gas-phase ion-pair dissociation e⁻ + PtBr₂(CO) → PtBr(CO)⁺ + Br⁻ + e⁻ | r2SCAN-D4//ωB97X-D3(BJ) (remark: not checked against measurements) | E_th (thermochemical, 0 K) 8.69 eV
gas-phase ion-pair formation e⁻ + Hf(NH2)(NMe2)2 → Hf(NMe2)2⁺ + NH2⁻ + e⁻ | r2SCAN-D4//ωB97X-D3(BJ) (remark: not checked against measurements) | E_th (thermochemical, 0 K) 9.43 eV
gas-phase reaction e + NS → N⁺ + S + 2e | ωB97M-V//ωB97X-D3(BJ) (remark: not checked against measurements) | E_th (thermochemical, 0 K) 19.41 eV
gas-phase ion-pair dissociation e⁻ + RuH₄ → RuH₃⁺ (rearranged) + H⁻ + e⁻ | PBE0-D3(BJ)//ωB97X-D3(BJ) (remark: not checked against measurements) | E_th (thermochemical, 0 K) 9.94 eV